r2SCAN shifted to the HSE06 gap gives Cs3SiF7 (space group P4/mbm) a zero-frequency electronic refractive index of 1.48, a high-frequency dielectric constant ε∞ of 2.20, a real refractive index (589 nm) of 1.49, a long-wavelength birefringence of 0.001, a Δn(589 nm) of 0.001 and a constringence of 95.

r2SCAN+rVV10 shifted to the HSE06 gap gives TiCs2I4F2 (space group #12) a zero-frequency electronic refractive index of 2.05, a high-frequency dielectric constant ε∞ of 4.20, a real refractive index (589 nm) of 2.49, a long-wavelength birefringence of 0.372, a Δn(589 nm) of 1.113 and a direct absorption edge (α = 1 μm⁻¹) of 2.08 eV.